Formula & Space group & Case & Theory & Remark & Result \\
\hline
AlOs & No. 221 & interstitial I (I_i) diffusion, at rest I takes a site of Al and pushes that atom out, under 1 bar of I2, as if the solution stayed dilute and no compound formed & RPBE + harmonic transition-state theory on rescaled r²SCAN geometries and vibrations & not checked against measurements; the lowest interstitial has a host atom off its site, which may take a high barrier to reach; the small cell strains the interstitial, raising its energy; the small cell strains the saddle, raising its energy; one saddle of the network is mostly a move of host atoms, with an assumed prefactor; reaching this path from the most stable site may cost more & log10 permeability in atoms/(m·s) at 100 °C -133.4; log10 permeability in atoms/(m·s) at 400 °C -66.4; log10 permeability in atoms/(m·s) at 800 °C -35.3 \\
ZrB2 & No. 191 & interstitial Cl (Cl_i) diffusion, in the fastest direction, along [001], under 1 bar of Cl2, as if the solution stayed dilute and no compound formed & PBEsol + harmonic transition-state theory on rescaled r²SCAN geometries and vibrations & not checked against measurements & log10 permeability in atoms/(m·s) at 100 °C -141.7; log10 permeability in atoms/(m·s) at 400 °C -70.6; log10 permeability in atoms/(m·s) at 800 °C -37.7 \\
IrO2 & No. 136 & interstitial Cl (Cl_i) diffusion, at rest Cl takes a site of O and pushes that atom out, in the fastest direction, along [001], under 1 bar each of HCl and H2, as if the solution stayed dilute and no compound formed & RPBE + harmonic transition-state theory on rescaled r²SCAN geometries and vibrations & not checked against measurements; one saddle of the network is mostly a move of host atoms, with an assumed prefactor; an unconverged hop may be higher; a lower path may have been missed; reaching this path from the most stable site may cost more & log10 permeability in atoms/(m·s) at 100 °C -89.1; log10 permeability in atoms/(m·s) at 400 °C -41.9; log10 permeability in atoms/(m·s) at 800 °C -19.9 \\
ScAl & Pm-3m & Ar migration by the interstitial mechanism, under 1 bar of Ar, as if the solution stayed dilute and no compound formed & PBEsol + harmonic transition-state theory on rescaled r²SCAN geometries and vibrations & not checked against measurements; the whole cell distorts at a saddle, so it may depend much on the cell's size & log10 permeability in atoms/(m·s) at 100 °C -89.2; log10 permeability in atoms/(m·s) at 400 °C -42.3; log10 permeability in atoms/(m·s) at 800 °C -20.5 \\
RhSi & No. 62 & interstitial P (P_i) diffusion, at rest P takes a site of Si and pushes that atom out, in the fastest direction, along [010], under 1 bar of P2, as if the solution stayed dilute and no compound formed & r²SCAN + harmonic transition-state theory & not checked against measurements; the lowest interstitial has a host atom off its site, which may take a high barrier to reach; in the undisturbed crystal it would dissolve less, bind to vacancies more strongly and perhaps move faster; one saddle of the network is mostly a move of host atoms, with an assumed prefactor; one hop wasn't confirmed by a DFT saddle, so a barrier may be higher; reaching this path from the most stable site may cost more & log10 permeability in atoms/(m·s) at 100 °C -18.2; log10 permeability in atoms/(m·s) at 400 °C -2.6; log10 permeability in atoms/(m·s) at 800 °C 4.7 \\
NiSi2 & No. 225 & interstitial He (He_i) diffusion, on the way He takes a site of Si and pushes that atom out, under 1 bar of He, as if the solution stayed dilute and no compound formed & PBEsol + harmonic transition-state theory on rescaled r²SCAN geometries and vibrations & not checked against measurements; a lower path may have been missed & log10 permeability in atoms/(m·s) at 100 °C -47.9; log10 permeability in atoms/(m·s) at 400 °C -19.1; log10 permeability in atoms/(m·s) at 800 °C -5.7 \\
TiC & No. 225 & interstitial S (S_i) diffusion, at rest S takes a site of C and pushes that atom out, under 1 bar of S2, as if the solution stayed dilute and no compound formed & PBEsol + harmonic transition-state theory on rescaled r²SCAN geometries and vibrations & not checked against measurements; the lowest interstitial has a host atom off its site, which may take a high barrier to reach; in the undisturbed crystal it would dissolve less, bind to vacancies much more strongly and perhaps move faster; a lower path may have been missed; reaching this path from the most stable site may cost more & log10 permeability in atoms/(m·s) at 100 °C -86.4; log10 permeability in atoms/(m·s) at 400 °C -40.1; log10 permeability in atoms/(m·s) at 800 °C -18.6 \\
Ti2N & P42/mnm & P migration by the interstitial mechanism, at rest P takes a site of N and pushes that atom out, in the fastest direction, along [001], under 1 bar each of PH3 and H2, as if the solution stayed dilute and no compound formed & r²SCAN+rVV10 + harmonic transition-state theory on rescaled r²SCAN geometries and vibrations & not checked against measurements; the lowest interstitial has a host atom off its site, which may take a high barrier to reach; in the undisturbed crystal it would dissolve less, bind to vacancies more strongly and perhaps move faster; one saddle of the network is mostly a move of host atoms, with an assumed prefactor; a lower path may have been missed; reaching this path from the most stable site may cost more & log10 permeability in atoms/(m·s) at 100 °C 7.7; log10 permeability in atoms/(m·s) at 400 °C 14.0 \\